DFT results

compound & space group & theory & remark & largest local moment [μ_B] & magnetisation μ_0M [T] & energy of the lowest non-ferromagnetic order relative to the ferromagnetic state [meV per magnetic atom] \\
\hline
F₄₈In₈IrP₇ & No. 2 & r2SCAN meta-GGA & the magnetic order is undecided & 0.69 & 0.02 & 0.0 \\